Simulation summary

formula  case  functional  remark  result
trimethylsilylated α-cristobalite SiO<sub>2</sub>(101) (2.4 OSiMe3/nm², 2.4 OH/nm²)  C atom (in a molecule with no bond to the surface; bonded to N and 2 C; C-N 1.37 Å, C-C 1.40 to 1.41 Å) of intact adsorbed benzotriazole, 0.61 nm⁻² coverage  HSE06 ΔSCF on r2SCAN+rVV10 geometries  not checked against measurements; one of several forms of this termination  core-level C 1s binding-energy shift (relative to C bonded to N and 2 C in gaseous benzotriazole, 1.38, 1.40 and 1.41 Å from its heavy neighbours) -0.66 eV
SiO2 on 4H-SiC(11-20)  C atom (bonded to 1 C at 1.51 Å and 3 Si at 1.95 to 1.99 Å; 1.6 Å from the defect's centre; 2.4 Å into the 4H-SiC from the interface) at a Si vacancy (charge +2; 3.8 Å into the 4H-SiC from the interface) in a stack  r2SCAN ΔSCF on HSE06 geometries  atoms' shifts narrowly missed their lab check; one small model of the interface; atoms move off their sites  ΔE<sub>B</sub>(C 1s) relative to the mean E<sub>B</sub> inside the 4H-SiC without the defect 1.79 eV
amorphous Al<sub>2</sub>O<sub>3</sub> with a surface fluorine density of 7.2 nm⁻²  C atom (bonded to H and 2 C; one of 3 alike) of intact adsorbed MgCp2, 0.90 nm⁻² coverage  r2SCAN ΔSCF on r2SCAN+rVV10 geometries  not checked against measurements; one small patch, and a learned potential made the glass; the surface is metastable, as it has a lower form; partly dissociated, with a bond stretched by over 18%; a bond of the surface opens  shift in carbon 1s binding energy from that of carbon bonded to H, 2 C and Mg in gaseous bis(cyclopentadienyl)magnesium 0.76 eV; initial-state contribution to the C 1s core-level shift relative to C bonded to H, 2 C and Mg in gaseous MgCp2 1.59 eV; carbon 1s shift, final-state (screening) part, relative to C bonded to H, 2 C and Mg in gaseous magnesocene -0.83 eV
clean Si<sub>0.5</sub>Ge<sub>0.5</sub>(100)-p(2×2) with buckled dimers  C atom (bonded to 3 C) of intact adsorbed Ru(EtCp)2, 0.82 nm⁻² coverage  HSE06 ΔSCF on r2SCAN+rVV10 geometries  not checked against measurements; one random arrangement of the alloy; partly dissociated, with a bond stretched by over 18%; less sure, as electrons probably drifted into a level that the hole pulls down  core-level C 1s binding-energy shift (relative to C bonded to 3 C and Ru in gaseous Ru(EtCp)2) -0.82 eV